r2SCAN+rVV10 predicts that polar orthorhombic (Pca21) ZrO2 with Gd on 3.12% of the cation sites and F on 1.56% of the anion sites (stress-free, one quasi-random Zr31GdO63F cell) has a volume per cation site of 34.15 Å³ and a mean polar displacement of the anions from their fluorite sites of 0.287 Å. r2SCAN+rVV10 predicts that the 6-cation-layer free-standing (001) slab of C2/m θ-Al2O3 (indexed on a 11.8 × 2.9 × 5.6 Å cell, 2×1 cell, with 2 NH3 taken up on each face per 34 Å² cell) (remark: the same calculation in HSE06 missed its lab check; sensitive to the arrangement of H; the k-mesh can miss a band edge) has an ionisation energy (from the bulk band edge, mean of both faces) of 6.12 eV. RPBE gives the (213)-twin boundary in MnP-prototype NiSi (remark: not checked against measurements) a work of separation of 2.45 J/m². rev-vdW-DF2 predicts that the reaction Ti(cyclo[CCHCHCHCH])(N(CH3)2)3* → Ti(N(CH3)2)3* + cyclo[CCHCHCHCH]* on Si-terminated TiSi(210) (axes b < c < a) (remark: this method puts whole depositions too far uphill) has a reaction energy (each species adsorbed separately) of -0.54 eV. DLPNO-CCSD(T)/CBS//B3LYP-D4 plus ωB97M-V/SMD solvation predicts that the neutral hydrolysis of the B–O bond of the borosilicate glass model cluster B(OH)2–OSi(OH)3 in water (3 further explicit waters, in pure water, an alternative to the lowest path found, associative path) (remark: this method missed its lab check) has a Gibbs energy barrier at 25 °C (largest rise from the reactants or any minimum reached first) of 63.9 kJ/mol. r2SCAN ΔSCF on HSE06 geometries predicts that an In atom (bonded to 6 O at 2.05 to 2.38 Å; 3.5 Å into the amorphous InGaZnO4 from the interface) in a stack of amorphous Al2O3 on amorphous InGaZnO4 (remark: atoms' shifts narrowly missed their lab check; one small model of the interface) has a core-level In 3d binding-energy shift (relative to the mean line inside the amorphous InGaZnO4) of -0.08 eV. HSE06+D3(BJ) gives V_S near the interface of amorphous HfO2 deposited on monolayer WS2 (1.5 Å into the monolayer WS2 from interface 2, at a site bonded to 3 W) (remark: one site in one model) a net spin moment (charge state -2) of 0.00 μB and a shortest distance across the vacancy, W-W (charge state -2) of 2.83 Å. ωB97M-V//r2SCAN+rVV10 predicts that atomic H adsorbed on Ge(100)-(2×1), with one H on each dimer atom (coverage 0.78 per nm², reacted: H2 (with H from the surface, unbound)) (remark: not checked against measurements; other products may be lower) has a reactive adsorption energy from the gas (negative if exothermic) of -1.42 eV.